Computed values

HISS gives a Mg substitutional (MgSi) in diamond cubic silicon (space group Fd-3m, No. 227) (total magnetic moment 3 μB for q = +1 and 2 μB for q = 0) (remark: the spin is unsure; such values missed their lab check) an emission FWHM at 0 K for electron capture in charge state +1 of 0.17 eV.

HSE06 band edges on the r2SCAN+rVV10 line-up gives a wurtzite-phase Al0.67Sc0.33N(0001) layer between two platinum (001) contacts held at the same potential (film: 8 cation layers, single domain, alloy ordering: zigzag minority-cation chains, electrodes: FCC Pt strained to film, interfaces: abrupt) (remark: this method missed its lab check; the electrode is strained by up to 5.8%) an n-type SBH (polarization away from the interface) of 2.17 eV, an electron Schottky barrier height with polarization pointing toward the interface of 2.37 eV, a hole Schottky barrier height with polarization pointing away from the interface of 1.94 eV and a p-type SBH (polarization into the interface) of 1.73 eV.

optB88-vdW//r2SCAN+rVV10 gives the reaction MoO2Br2 → MoO2Br* + Br* on amorphous Al2O3 with 7.2 OH per nm² (1.11 nm² cell) (remark: r2SCAN+rVV10 missed its lab check on barriers; one patch of a glass that a learned potential made; other bonds change too; the slab has a lower form) a transition-state energy referenced to the reactants at infinite separation of -0.35 eV.

B2GP-PLYP-D3(BJ)//ωB97X-D3(BJ) gives the VOCl2 + Cl⁻ channel of DEA to gaseous VOCl3 (remark: not checked against measurements) a thermochemical onset at 0 K of 0.31 eV.